Computed values

SCAN predicts that the (001) surface plane of iron trigallide (P4_2/mnm, No. 136) (16.2 Å thick) (remark: doubtful: it includes the strain energy of another functional's geometry) has a specific surface energy of 1.7 J m⁻².

HSE06@PBE gives the (001) surface plane of diamond cubic elemental silicon (10.9 Å film with H-terminated surfaces) a calculated VBM–CBM gap of 1.8 eV. Experimentally, bulk Si (diamond, Fd-3m) has a band gap of 1.14 eV.